{"compound": "fully passivated Ge(100)-2×1 with one OH on each dimer atom along one side of the row and one H on each along the other", "system": "band of the O-H stretch of weakly hydrogen-bonded OH bonded to Ge and Hf (one mode per cell) at the reacting site after the step O-H* + HfCl4 → O-HfCl3* + HCl, computational cell 1.3 nm² in area", "method": "r2SCAN+rVV10", "remark": "the product may have lower forms", "average length of the stretching bonds [Å]": 0.972, "interatomic force constant along the bond axis, from the Cartesian Hessian [eV/Å²]": 44.9, "hydrogen-bonded H···Cl separation [Å]": 2.42}
{"compound": "α-cristobalite SiO2(101) surface with 4.9 single silanol groups per nm²", "system": "band of the O-H stretch of OH bonded to Hf (the 3rd highest in wavenumber of 3 such; one mode per cell) at the reacting site before the step Hf-O-H* + InMe3 → Hf-O-InMe2* + CH4 (earlier: HfCl4 binds at O-H and loses Cl as HCl, then H2O replaces the grafted group's Cl with OH, releasing HCl (three times)), computational cell 1.6 nm² in area", "method": "r2SCAN+rVV10", "average length of the stretching bonds [Å]": 0.962, "interatomic force constant along the bond axis, from the Cartesian Hessian [eV/Å²]": 49.6}
{"compound": "W(110)-(2×1)-O with O in threefold hollows at half-monolayer coverage", "system": "band of the symmetric C-H stretch of CH3 bonded to N (one mode per cell) at the reacting site after the step SiMe3(NMe2) → SiMe3* + NMe2*, computational cell 1.1 nm² in area", "method": "r2SCAN+rVV10", "remark": "the product may have lower forms", "average length of the stretching bonds [Å]": 1.095, "interatomic force constant along the bond axis, from the Cartesian Hessian [eV/Å²]": 29.0}
{"compound": "amorphous InGaZnO4 with 6.9 OH per nm²", "system": "band of the antisymmetric Si-H stretch of SiH2 bonded to two O (one mode per cell) at the reacting site after the step O-SiH2(NEt2)* + H2O → O-SiH2(OH)* + HNEt2 (earlier: SiH2(NEt2)2 binds at O-H and loses NEt2 as HNEt2), 1.2 nm² cell", "method": "GGA-PBEsol", "remark": "one small patch, and a learned potential made the glass; the product may have lower forms", "average length of the stretching bonds [Å]": 1.515}
{"compound": "bare Ru(0001) surface", "system": "band of the Zn-C stretch of CH2 bonded to C and Zn (one mode per cell) at the reacting site before the step ZnEt* → Zn* + Et* (earlier: ZnEt2 dissociates at its bond to Et), computational cell 1.0 nm² in area", "method": "r2SCAN+rVV10", "average length of the stretching bonds [Å]": 1.961, "interatomic force constant along the bond axis, from the Cartesian Hessian [eV/Å²]": 9.2}
{"compound": "H-terminated Si(100)-(2×1) (one H per dimer atom)", "system": "band of the symmetric Al-C stretch of CH3 bonded to Al (one mode per cell) at the reacting site after the step Si-H* + AlMe3 → Si-AlMe2* + CH4, computational cell 1.2 nm² in area", "method": "GGA-PBEsol", "remark": "the product may have lower forms", "average length of the stretching bonds [Å]": 1.955}
{"compound": "bare Mo(110) surface", "system": "band of the symmetric Ru-C stretch of CH bonded to two C and Ru (mixed with the symmetric Mo-Ru stretch of Ru bonded to five C and four Mo; one mode per cell) at the reacting site after the step RuCp2 → Ru(C5H5)* + C5H5*, computational cell 1.1 nm² in area", "method": "rev-vdW-DF2", "remark": "the product may have lower forms", "average length of the stretching bonds [Å]": 2.315}
{"compound": "hydroxylated α-Al2O3(0001) surface with 15.3 bridging OH groups per nm²", "system": "band of the O-H stretch of hydrogen-bonded OH bonded to two Al and Hf (one mode per cell) at the reacting site after the step O-H* + O-Hf(OH)3* → (O)2Hf(OH)2* + H2O (earlier: HfCl4 binds at O-H and loses Cl as HCl, then H2O replaces the grafted group's Cl with OH, releasing HCl (three times)), computational cell 1.4 nm² in area", "method": "r2SCAN+rVV10", "remark": "the product may have lower forms", "average length of the stretching bonds [Å]": 0.980, "interatomic force constant along the bond axis, from the Cartesian Hessian [eV/Å²]": 41.1, "hydrogen-bonded H···O separation [Å]": 2.07}